First-principles data

Calculations on an O atom (neighbours Ga at 1.85 Å (which has 3 O), Ga at 1.90 Å (5 O), Zn at 1.98 Å (5 O); 3.13 Å from the defect) at an O vacancy (charge +1; the missing O was bonded to 1 In, 1 Ga and 2 Zn; nearest metals Ga at 1.8 Å, Zn at 2.1 Å, Zn at 2.5 Å, In at 2.6 Å and Ga at 3.5 Å) in amorphous InGaZnO4 quenched at 3 K/ps with r²SCAN (remark: a learned potential made the glass; it may ionize in a larger cell; this form is never the stable one in HSE06) yield a s contribution to the local spin moment in the PAW sphere of 0.006 electrons and an α minus β p-electron population in the atom's PAW sphere of 0.049 electrons.